Formula, Case, Functional, Remark, Result
HCHO adsorbed on Co/Si-terminated CoSi(100), -, optB88-vdW//rev-vdW-DF2, the same calculation in rev-vdW-DF2 missed its lab check, energy of adsorption (negative = exothermic) -1.45 eV; E_f [CH4(g)/H2O(g)/H2(g) reference] 0.82 eV
CO adsorbed on Rh(111) precovered with 4.0 CHC per nm², 1.01 nm² cell, optB88-vdW//rev-vdW-DF2, the same calculation in rev-vdW-DF2 missed its lab check on clean surfaces; the surface itself rearranges, energy of adsorption (negative = exothermic) -2.19 eV; coverage-induced change in adsorption energy from the clean surface (positive if weaker) -0.19 eV
"RuCp2 adsorbed on TiN(111), with a full layer of O in the places of the next N, and H on one O in three", molecularly adsorbed at 1.08 per nm², r2SCAN+rVV10, not checked against measurements; an idealized termination, "adsorption energy, defined as E(adsorbate/surface) − E(surface) − E(free adsorbate) -0.94 eV"
H2 adsorbed on Ru(0001) precovered with 6.9 CH3 per nm², 1.02 nm² cell, r2SCAN+rVV10//rev-vdW-DF2, the same calculation in rev-vdW-DF2 missed its lab check on clean surfaces, energy of adsorption (negative = exothermic) -0.53 eV
SiBr4 adsorbate on a bare α-Al2O3(0001) slab, molecularly adsorbed at 0.73 per nm², RPBE-D3//r2SCAN+rVV10, "not checked against measurements; at best metastable, as a reacted form is lower in r2SCAN+rVV10", "adsorption energy, defined as E(adsorbate/surface) − E(surface) − E(free adsorbate) -0.74 eV"
"benzotriazole adsorbed on dried amorphous SiO2, with strained, exposed Si and 1.4 free OH per nm²", molecularly adsorbed at 0.69 per nm², RPBE-D3//r2SCAN+rVV10, "the same calculation in r2SCAN+rVV10 missed its lab check; one small patch, and a learned potential made the glass; the surface is metastable, as it has a lower form", "adsorption energy, defined as E(adsorbate/surface) − E(surface) − E(free adsorbate) -1.50 eV"
Si2Cl6 adsorbed on Si-terminated CoSi2(111) precovered with 2.0 Co(Cp) per nm², surface cell area 1.49 nm², RPBE//rev-vdW-DF2, the same calculation in rev-vdW-DF2 missed its lab check on clean surfaces, energy of adsorption (negative = exothermic) 0.44 eV
Cr(CO)6 adsorbed on bare Ir(111), "coverage 0.98 per nm², intact", vdW-DF2, "the same calculation in r2SCAN+rVV10 missed its lab check; at best metastable, as a reacted form is lower in r2SCAN+rVV10", "adsorption energy, defined as E(adsorbate/surface) − E(surface) − E(free adsorbate) -0.38 eV"